Calculated properties

[r2SCAN+rVV10//rev-vdW-DF2] dissociation step *RhCl(PF3)2 → *RhCl(PF3) + *PF3 on H/Rh(211) with 11.2 H atoms per nm² already on the surface, slab area 1.78 × 10⁻¹⁴ cm² per cell (remark: the same calculation in rev-vdW-DF2 missed its lab check on clean surfaces' barriers; an earlier saddle may be higher; the slab's lower magnetic state isn't used; a reactant or product has no intact minimum): transition-state energy referenced to the vapor-phase reactant = -3.94 eV
[RPBE//rev-vdW-DF2] IrF6* → IrF5* + F* on Ir(211) precovered with 11.0 F/nm², slab area 1.09 × 10⁻¹⁴ cm² per cell (remark: the barrier may be too high, as the path starts above the reactants' lowest state; the layer rearranges into a higher form than its reference, and a lower one may exist; a lower path, on which other bonds change too, may exist): transition-state energy referenced to the vapor-phase reactant = 2.27 eV